DFT results

crystal  case  theory  remark  C 1s BE (vs. E$_{vac}$ of the adsorbate-free surface, one-point calibration to experiment) [eV]
Al$_{2}$O$_{3}$ (amorphous, bare surface)  C atom (in C4H12NSi; bonded to 3 H and Si; one of 2 alike) of reacted SiMe3(NMe2) (split into C4H12NSi (on Al and O) and CH3 (on Al)), coverage 0.90 × 10¹⁴ cm⁻²  HSE06 ΔSCF on r²SCAN+rVV10 geometries  its lab check passed, but had no case like this; one small patch, and a learned potential made the glass; other products may be lower  290.28
bare ($\bar{1}$11) surface of monoclinic HfO$_{2}$  C atom (bonded to 3 H and Al, and to Hf of the surface) of intact adsorbed AlMe3, coverage 0.76 × 10¹⁴ cm⁻²  r²SCAN ΔSCF on r²SCAN+rVV10 geometries  its lab check passed, but had no case like this  288.63
bare ($\bar{1}$11) surface of monoclinic ZrO$_{2}$  C atom (bonded to H, N and 2 C; one of 2 alike) of intact adsorbed SiH3(NiPr2), coverage 0.75 × 10¹⁴ cm⁻²  HSE06 ΔSCF on r²SCAN+rVV10 geometries  its lab check passed, but had no case like this  290.31
α-cristobalite SiO2(101) with 2.4 OSiMe3 and 2.4 OH per nm²  C atom (in a molecule with no bond to the surface; bonded to 2 H, C and Si) of intact adsorbed Si(nPr)(OMe)3, coverage 0.61 per nm²  r²SCAN ΔSCF on r²SCAN+rVV10 geometries  its lab check passed, but had no case like this; one of several forms of this termination  289.47